First-principles data

MnTi$_{4}$Se$_{8}$ (space group R$\bar{3}$m), titanium-site tin (site 2 of 2), 1/16 substitution
functional: r²SCAN
maximum atom-resolved spin moment: 4.474 Bohr magnetons